Calculated properties

Compound & Case & Method & Remark & Binding energy of occupied level 12 (counted from the highest, with levels of like energy grouped) [eV] & Binding energy of occupied level 13 (counted from the highest, with levels of like energy grouped) [eV] & Binding energy of occupied level 14 (counted from the highest, with levels of like energy grouped) [eV] & Binding energy of occupied level 15 (counted from the highest, with levels of like energy grouped) [eV] \\
\hline
gaseous PH2(NEtMe) & name: (ethylmethylamino)phosphine & G0W0@ωB97X-D3(BJ)//ωB97X-D3(BJ) & not checked against measurements & 20.9 & 22.3 & 24.2 & 28.2 \\